Computed values

Formula & Symmetry & System & Theory & Remark & Result \\
\hline
aluminum substituted on an Si site at the coincidence interface of tetragonal MoSi$_{2}$(110) with titanium(0001) & - & on the Si site 1.0 Å from the interface, 1 solute atom per 0.71 nm², 4:9 surface cell match, 0.1° rotation, Ti strained by 2.8% and 2.5% & r2SCAN & not checked against measurements; an idealized interface, with no sites tried inside the Ti; a lower structure may exist & segregation energy from a substitutional site in bulk MoSi2 (negative if bound) 0.29 eV \\
single Re atom adsorbed on Ni(111) & - & - & transition-state theory on r²SCAN+rVV10 with RPBE's prefactor & this method missed its lab check on barriers; functionals disagree on its spin & rate per path of hopping in the easiest direction (25 °C) 5.4e+10 s⁻¹ \\
amorphous InGaZnO_x (In/Ga/Zn molar ratio 10/1/1) & - & O atom (bonded to 3 In and 1 Ga; 2.92 Å from the defect) at an O vacancy with one H 3.1 Å away (charge -1; as H on metal; the missing O was bonded to 4 In; the metals nearest to the vacant site are In at 1.7 Å, In at 1.9 Å, In at 2.2 Å, In at 3.1 Å and In at 3.7 Å) & HSE06 on r²SCAN geometries & such values missed their lab check; a learned potential made the glass; it may ionize in a larger cell; metals trap two of the electrons, and in HSE06 such forms are almost never as stable as charge +1 & quadrupole coupling C_Q of ¹⁷O 2.89 MHz \\
gaseous GaCl3(NH3) & - & name: amminetrichlorogallium & G0W0@ωB97X-D3(BJ)//ωB97X-D3(BJ) & not checked against measurements & binding energy of occupied level 8 (counted from the highest, with levels of like energy grouped) 24.2 eV; binding energy of occupied level 9 (counted from the highest, with levels of like energy grouped) 24.8 eV; binding energy of occupied level 10 (counted from the highest, with levels of like energy grouped) 27.3 eV; binding energy of occupied level 11 (counted from the highest, with levels of like energy grouped) 27.3 eV; binding energy of occupied level 12 (counted from the highest, with levels of like energy grouped) 30.6 eV \\
Zr-doped wurtzite Al$_{0.75}$Sc$_{0.25}$N with Zr on 6.25% of cation sites and charge-compensating vacancies on 2.08% of cation sites & - & (0001) layer under equibiaxial strain of -2%, one Al$_{32}$Sc$_{12}$Zr$_{3}$N$_{48}$ special quasi-random cell, domain-wall-free polarity inversion through the h-BN-like layered structure & PBEsol & not checked against measurements & switching barrier 276.5 meV per formula unit; energy of the reversed state relative to the start, with the dopants left in place 8.5 meV per formula unit; spontaneous polarization (half the charge switched along c) 113.5 μC/cm² \\
BN & F-43m & vacancy of B next to interstitial H, charge 0, spin 1, about C3v symmetry, nucleus: H with 1 N at 1.02 Å, part of the defect, 2.02 Å from the atom with the most spin & PBEsol on HSE06 geometries & - & isotropic ¹H hyperfine coupling a 0.14 MHz; axial ¹H hyperfine coupling b (A∥ = a + 2b) 0.64 MHz; net spin on the atom (in its Voronoi cell) 0.035 electrons \\
monoclinic zirconium dioxide & P2$_{1}$/c & Ti$_\text{Zr}$-Ca$_\text{Zr}$ complex, charge -1, spin 1/2, about C1 symmetry, nucleus: Zr with 7 O at 2.05 to 2.22 Å, 2.2 Å from the atom with the most spin & PBEsol on HSE06 geometries & this charge is never the stable one & quadrupole coupling eQVzz/h of ⁹¹Zr -22.7 MHz; net spin on the atom (in its Voronoi cell) -0.005 electrons \\
amorphous Zr2Al2O7 & - & reaction Zr-O + H2 → Zr-H + H-O of one molecule with one Zr-O bond, at one 2.12 Å bond picked for a low transition state, with the attacked Zr bonded to 6 O, and the leaving O to 2 Al and 1 Zr at angles of 108° and 130° to the bond & rev-vdW-DF2 on r²SCAN+rVV10 geometries & barely checked against measurements; a learned potential made the glass; probably about 0.2 eV too low, to judge by coupled cluster on molecules; the search is unsure in glasses with a metal; the attacked bond doesn't fully break & transition-state energy (relative to the free gas and the empty glass) 1.20 eV; activation barrier (from the molecule's lowest state beside the bond) 0.74 eV \\
macedonite (PTO) & - & N$_\text{O}$, at the 2c position, 2 × Ti at ⟨d⟩ = 1.97 Å & DD-RSH-CAM & a further charge may be stable; this method missed its lab check & highest stable charge 5 e \\
amorphous In-Zn oxide (In:Zn = 1:5) & - & Zn atom (neighbours O at 1.93, 1.94, 1.97 and 2.09 Å; nearest metal Zn at 2.97 Å; 2.36 Å from the defect) at interstitial H (charge +1; as a hydroxyl; nearest metals Zn at 2.4 Å, Zn at 2.6 Å, Zn at 2.6 Å, Zn at 2.8 Å and Zn at 2.9 Å) & r2SCAN & not checked against measurements; a learned potential made the glass; includes a lasting rearrangement of the glass; without the cell's charged background, about 0.2 eV higher per unit of positive charge; with the core hole its sign may differ & initial-state Zn 1s binding-energy shift (relative to its element's mean in the defect-free film) -0.09 eV; initial-state Zn 1s binding-energy shift (relative to the same atom without the defect) -0.54 eV \\
a-Ga-Zn-O (cation ratio Ga:Zn = 5:1) & - & O atom (neighbours Ga at 1.77 Å (which has 4 O), Zn at 1.86 Å (4 O), Ga at 1.88 Å (4 O)), quenched, defect-free, sample ID 2, 1 eV broadening applied, energy calibrant: measured ZnO peak & LAK with a full core hole on r²SCAN geometries & such values missed their lab check; a learned potential made the glass & onset of the O K-edge absorption (where the cross-section reaches 0.25 Mb) 532.92 eV; centroid of the O K-edge absorption (over 528 to 548 eV) 538.95 eV; peak energy of the O K-edge absorption (1st of 3 peaks) 535.4 eV; peak energy of the O K-edge absorption (2nd of 3 peaks) 537.2 eV; peak energy of the O K-edge absorption (3rd of 3 peaks) 544.3 eV \\
tungsten mononitride (WN) & Pm$\bar{3}$m & V_W–S complex, V_W-trapped S, 3 W/3 N coordination, host N relaxed away from lattice sites, V_W formation counted, S delivered by H$_{2}$S with H$_{2}$ evolved, pure W reference & r²SCAN+rVV10 on rescaled r²SCAN geometries & not checked against measurements & solution energy (without zero-point energy) 3.47 eV; solution energy (with zero-point energy from r2SCAN) 3.40 eV \\
MgZnO$_{2}$ (Pmc2₁) with Nb replacing 3.12% of the Mg atoms, a dopant density of 6.6×10²⁰ cm⁻³ & - & periodically doped ordered alloy, neutral impurities, r2SCAN cell parameters from before doping, excluding SOC & TASK on r²SCAN geometries & not checked against measurements & Fermi level above the conduction band edge 0.679 eV \\
NH$_{4}$⁺-assisted Mo–O cleavage by aqueous HF$_{2}$⁻ in the MoO$_{2}$(OH)-OMoO$_{2}$OH model of MoO$_{3}$ & - & 3 additional explicit water molecules, 1 M preassociated etchant, incoming ligand binds to the metal first & PBE0-D3(BJ)/SMD//B3LYP-D4 & this method missed its lab check; the change with temperature is unreliable; a lower path may exist; the metal has fewer neighbors than in many solids, so may react far more easily than its film; the metal may hold too few waters; ωB97M-V's barriers on metals are below measured ones; forms with a further bridge, which can be much lower, were left out & log10 of the Eyring rate per bond in s⁻¹ (80 °C, 1 mol/L of preassociated etchant) 8.5 \\
magnesium aluminum oxide spinel & Fd$\bar{3}$m & Pt$_\text{Mg}$ & HSE06 & - & zero phonon line (electron capture at charge +1) 4.28 eV; relaxation energy (electron capture at charge +1) 1.07 eV; mean phonon energy (electron capture at charge +1) 90 meV; lower bound on the Huang Rhys factor (electron capture at charge +1) 12.0; classical barrier to nonradiative capture (electron capture at charge +1) 2.40 eV; emission peak if radiative (electron capture at charge +1) 3.21 eV \\
Ge(100)-(2×1), with one F on each dimer atom & - & etch step (*Ge)2GeF2 + F(g) → (*Ge)GeF3 + *Ge• (F• breaking the Ge-Ge back bond; once the site has reacted with 1 F2), 1.28 nm² cell & r²SCAN+rVV10 & its electronic state is in doubt & length of the new Ge-F bond in the product 1.73 Å \\
cyclo[CH(CH$_{3}$)CH$_{2}$CH$_{2}$CH$_{2}$CH$_{2}$](ads) on HfSi(210) (Si-terminated, axis convention b < c < a) & - & - & optB88-vdW//rev-vdW-DF2 & the same calculation in rev-vdW-DF2 missed its lab check on binding energies & harmonic free energy of adsorption at 10 Pa (200 °C) 0.48 eV; harmonic free energy of adsorption at 10 Pa (300 °C) 0.73 eV; harmonic free energy of adsorption at 10 Pa (400 °C) 0.98 eV \\
wurtzite gallium(III) nitride & - & Fe$_\text{i}$, charge state +1, 3 unpaired electrons, free-carrier scattering neglected, defect concentration 1 × 10²⁰ cm⁻³ & HSE06 (partly with r²SCAN force constants) + T-matrix and Boltzmann transport & the same calculation in r2SCAN missed its lab check on dopants that give free carriers; the defect's scattering is probably a little low; leaves out scattering by the defect's spin or reorientation & mean phonon-defect scattering rate (1 THz) 0.11 ns⁻¹; mean phonon-defect scattering rate (1.5 THz) 0.63 ns⁻¹; mean phonon-defect scattering rate (2 THz) 2.5 ns⁻¹; mean phonon-defect scattering rate (3 THz) 27 ns⁻¹; mean phonon-defect scattering rate (4 THz) 150 ns⁻¹; mean phonon-defect scattering rate (6 THz) 91 ns⁻¹ \\
one CO molecule on free-standing graphene with a hexagonal pore made by removing one C6 ring & - & - & r²SCAN+rVV10 & r2SCAN+rVV10 missed its lab check on the few such cases measured; one such state, which may not be the lowest & energy relative to the free gas (dissociated and chemisorbed) -4.29 eV \\
a-SiO$_{2}$ surface with an areal OH density of 4.1 × 10¹⁴ cm⁻² & - & reaction O-H* + O-Zr(NEt2)3* → (O)2Zr(NEt2)2* + HNEt2 (later ligand exchange; following O-H* + Zr(NEt2)4 → O-Zr(NEt2)3* + HNEt2; the grafted Zr is bonded to one O of the surface), lateral cell size 1.45 nm² & HSE06-D3(BJ)//r²SCAN+rVV10 & r2SCAN+rVV10 missed its lab check on barriers; may be largely strain; one patch of a glass that a learned potential made & activation barrier 0.12 eV; reverse barrier (from the adsorbed products) 0.62 eV; overall barrier (largest rise from any state to a later one, desorption included) 0.42 eV \\
SiCl adsorbed on Si-terminated NbSi2(10-12) precovered with 3.9 N per nm² & - & 1.53 nm² cell & RPBE//rev-vdW-DF2 & the same calculation in rev-vdW-DF2 missed its lab check on clean surfaces; the surface itself rearranges; the layer has a lower arrangement that the search missed; the search may have missed a lower arrangement of the layer & formation energy (against SiH4(g), HCl(g) and H2(g)) -1.05 eV; change in adsorption energy from the clean surface (positive if weaker) 0.11 eV \\
a free-standing (-111) film of 6 cation layers cut from monoclinic (P21/c) ZrO2 & - & with 2 H2O taken up on each face, doped with 1 Si for Zr per 44 Å² cell, dopants in the middle layers & one-shot HSE06 on r²SCAN+rVV10 orbitals and geometries & not checked against measurements & solution energy (taking up α-cristobalite and giving off monoclinic ZrO2) 2.218 eV per Si \\
the third transition state in the aqueous cleavage of the Si-O bond of Si(NH2)(OH)2-OSiH3 (a cluster model of silicon oxynitride) by OH⁻ with N(CH3)4⁺ & - & 3 further explicit waters, etchant at 1 mol/L, its parts already together, associative path; at this point: H transfer & ωB97M-V/SMD//B3LYP-D4 & - & Si-O Wiberg bond order (bond to the leaving group) 0.56; intrinsic atomic orbital charge on the central Si 1.82 e; intrinsic atomic orbital charge on the leaving O -1.04 e \\
P substituting for Si close to the interface of SiO$_{2}$ with the polar 4H-SiC surfaces & - & 2.3 Å into the amorphous SiO2 from interface 2, the C face, (000-1), of 4H-SiC against SiO2, at a site bonded to 1 C + 3 O & r2SCAN & one site in one model; its depth differs with its charge; the same calculation in HSE06 missed its lab check & effective correlation energy U (charge 0) -1.67 eV \\